Computed values

With PBE+D3(BJ), we obtain for Ga2AlSb3 (space group Imm2, orthorhombic) a mean atomic volume of 29.2 A^3/atom. Calculations on SrYIr4C4 (space group F222) (at 6 GPa) with DFT (PBEsol) yield a density of states N(E) averaged over approximately EF ± 0.2 eV of 0.401 states/eV per atom. Calculations on Mn2FePtNi4 (space group Pmm2, orthorhombic) (biaxial ε∥ = -3%, (010) plane) with DFT (PBEsol) yield a unit cell dimension a of 3.467 angstrom, a b-axis lattice constant of 3.707 angstrom, a c-axis lattice parameter of 6.941 angstrom, a density of 11.09 g cm⁻³, a nearest-neighbor distance averaged over all atoms of 2.426 angstrom and a shortest bond length from Fe to its first coordination sphere of 2.403 angstrom. With AM05, we obtain for GaAl2 (space group I4/mmm, tetragonal) (+1.6% [100] uniaxial strain) (remark: doubtful: the k-mesh, or the interpolation on it, may be too coarse) a density of states N(E) averaged over approximately EF ± 0.2 eV of 0.358 states/eV per atom and an average vF of 13.12 10⁵ m/s. With MACE-MPA-0+D3(BJ) (machine-learned potential), we obtain for Sn2ZnO3 (space group P4/nmm, tetragonal) (remark: without LO-TO splitting) an ω_max(Γ) of 522 cm⁻¹. With r2SCAN+D3(BJ), we obtain for Hf3TiSe8 (space group Pmm2, orthorhombic) (remark: doubtful: it relaxed to a cell whose proportions differ from the given one's by over 8%) a mean atomic volume of 25.8 A^3/atom. Calculations on Cu2V4O11 (space group C2/m, monoclinic) with DFT (PBE) yield a density of 4.321 g cm⁻³, a nearest-neighbor distance averaged over all atoms of 1.752 angstrom, a unit cell dimension a of 14.95 angstrom, a b-axis lattice constant of 3.461 angstrom, a c-axis lattice parameter of 9.004 angstrom and a conventional-cell β of 123.3 °. With r2SCAN+rVV10, we obtain for Pb4SSe3 (space group Pmm2, orthorhombic) a conduction-band effective mass of 0.16 mₑ. Calculations on KH (space group Fm-3m, cubic) with HSE06@PBE yield a computed smallest direct gap of 4.480 eV. With rVV10, we obtain for Ca2SnGeF8 (space group P4mm, tetragonal) (pressurized to 1 GPa) a mean atomic volume of 13.9 A^3/atom. With DFT (PBE), we obtain for Sr2BiAsO6 (space group I4/m, tetragonal) a density of 6.577 g cm⁻³, a nearest-neighbor distance averaged over all atoms of 2.069 angstrom, a unit cell dimension a of 5.781 angstrom, a c-axis lattice parameter of 8.389 angstrom and a ⟨dNN⟩ (As site, 6-fold coordination) of 1.882 angstrom. Calculations on AgCuAl2Se4 (space group I-4, tetragonal) with DFT (PBEsol) yield a Debye temperature (elastic) of 255.7 K. Calculations on WC-type WN (+0.75% [11-20] uniaxial strain) with MACE-MPA-0 (machine-learned potential) (remark: without LO-TO splitting) yield an ω_max(Γ) of 574 cm⁻¹. With rVV10, we obtain for Sc3RuIr2P3 (space group Amm2, orthorhombic) (biaxial ε∥ = -2%, (010) plane) a density of states N(E) averaged over approximately EF ± 0.2 eV of 0.518 states/eV per atom. With LAK, we obtain for PdPtSi (space group P-62m, hexagonal) a density of states N(E) averaged over approximately EF ± 0.2 eV of 0.169 states/eV per atom. Calculations on Zn2AsI (space group R3m, rhombohedral) with WC (remark: doubtful: the gap is so narrow that the bands may be inverted) yield a conduction-band effective mass of 0.08 mₑ.